Nb4AsP3 (Cm), -0.8% biaxial strain in the (100) plane | GGA-PBE | energy relative to the unstrained cell 2.378 meV/atom | mean in-plane stress, positive in tension -2.784 GPa
PtSSe (C2/m), under biaxial strain of -2.4% in the (001) plane, other dimensions fixed | PBE+D3(BJ) | energy relative to the unstrained cell 16.33 meV/atom | mean in-plane stress, positive in tension -6.276 GPa
In4AlPAs4 (Cm), biaxial ε_∥ = -1%, (010) plane | GGA-PBEsol | energy relative to the unstrained cell 1.991 meV/atom | mean in-plane stress, positive in tension -1.192 GPa
Al2NP (R3m), -1.5% uniaxial deformation along [0001] | GGA-PBE | energy relative to the unstrained cell 2.720 meV/atom | uniaxial stress, positive in tension -3.738 GPa